Simulation summary

r2SCAN gives the (100) surface of Ru4Ir4Co in I4/mmm (8.0 Å film) (remark: doubtful) a work function of 4.6 eV.